DFT results

Q: What does DD-r2SCAN give for substitutional zinc neighboring interstitial cobalt (Zn_Si–Co_i) in c-Si (spin state with total moment 1 μB for defect charge 0 and 2 μB for defect charge -1) (remark: the spin is unsure; the carrier changes its orbital on the way; such barriers missed their lab check, and real ones can be far lower)?
A: The ΔE_b for e⁻ capture (Marcus), initial charge state 0 is 1.14 eV and the Marcus hole-capture barrier, q = -1 is 0.17 eV.